According to PBEsol, Al₃As₂Sb [P3m1, No. 156] (-1% equibiaxial strain in (0001)) has a harmonic mean of the directional hole effective masses of 0.271 m_0, an energy relative to the unstrained structure of 2.294 meV per atom and an average in-plane stress (tensile positive) of -1.455 GPa.